compound	space group	system	functional	remark	result
Cu2HgSiSe2Te2 (110) surface	Fmm2	14.8 Å film	DFT (r2SCAN)	-	density of states within about 0.2 eV of the Fermi level 0.555 states/eV per atom
HfPd2In	P4/mmm	V_Hf⁰ center, 32-atom cell, from the pure elements	r2SCAN+D3(BJ)-ATM+SOC	doubtful: it includes the strain energy of another functional's geometry	formation energy 2.80 eV
SrMoF6	P312	neutral F interstitial, 24-atom cell	PBE0	-	calculated widest gap near the Fermi level 2.192 eV; calculated gap between filled and empty levels 1.250 eV; net spin moment of the cell 5 μB; largest spin moment on one atom 1.263 μB
thortveitite-type Sc2Ge2O7	C2/m	In substituting for Ge, 1 in 6	WC	-	net spin moment of the cell 1 μB; largest spin moment on one atom 0.636 μB
Au2GaTe3	Cc	-	DFT-PBEsol	-	density of states within about 0.4 eV of the Fermi level 0.377 states/eV per atom; shear modulus (Hill average) 15.26 GPa; Young's modulus (Hill average) 42.13 GPa; Poisson's ratio (Hill average) 0.380; longitudinal speed of sound in a polycrystal 3.147 km/s; transverse speed of sound in a polycrystal 1.383 km/s
Ag2Te3 (010) surface	Immm	4.3 Å film	HISS	-	calculated band gap 0.00 eV
SnSeO5	C2/c	-	B3PW91	-	calculated band gap 4.00 eV
Hf2Zn	I4/mmm	Ta_Hf center, 1 in 18	r2SCAN+SOC	-	density of states within about 0.4 eV of the Fermi level 0.648 states/eV per atom
TaOsSb	-	(110)-oriented slab, about 13 Å thick (on the ordered crystal's own axes), with Bi for the outermost Sb	DFT (r2SCAN)	-	density of states within about 0.2 eV of the Fermi level 0.178 states/eV per atom
YCuO3 (100) surface	Pnma	6.2 Å film	DFT-PBEsol	-	surface energy 1.08 J/m2
TiRh3	Pm-3m	-	r2SCAN+SOC	-	density of states within about 0.4 eV of the Fermi level 0.846 states/eV per atom
In2Ga2PAs3	P1	-	mBEEF	-	calculated widest gap near the Fermi level 0.526 eV; calculated gap between filled and empty levels 0.526 eV
Mg2SiO4	P-3m1	Mn_Mg center (site 1 of 2), 1 in 12	DFT (r2SCAN)	-	substitution energy 2.04 eV
CaGe2O5	P-1	Si_O center (site 1 of 5), 1 in 20	hybrid DFT (HSE06)	-	lattice constant a 5.489 Å; lattice constant b 6.009 Å; lattice constant c 6.897 Å; mean distance from the doped site to its 2 nearest neighbours 2.004 Å; change in volume per atom 5.824 %
Ta5W4Zn	P4/mmm	(101) surface, 12.7 Å film	DFT-PBEsol	-	surface energy 3.49 J/m2
CaCo6Sb4	P-6m2	V_Co⁰ center (11-fold site), 33-atom cell, from the pure elements	DFT (r2SCAN)	-	formation energy 0.29 eV